## wurtzite aluminum nitride [P6_3mc], Hf-for-Al substitution adjacent to an Al vacancy, charge -1, spin 1/2, about C1 symmetry, nucleus: Al with 4 N at 1.87 to 1.90 Å, 1.87 Å from the atom with the most spin
PBEsol on HSE06 geometries results
local spin population from Voronoi analysis: 0.001 electrons

## Ag3Sn [Pmmn], cleavage along the (001) plane, D0a structure, axes b < c < a, cut between atomic planes 1.75 Å apart, with Ag and Sn outermost on both sides
DFT-r2SCAN results
tensile stress across the cleavage plane when rigidly opened by 1.4 Å: 5.21 GPa
tensile stress across the cleavage plane when rigidly opened by 1.9 Å: 3.06 GPa
tensile stress across the cleavage plane when rigidly opened by 2.6 Å: 1.36 GPa
tensile stress across the cleavage plane when rigidly opened by 3.6 Å: 0.53 GPa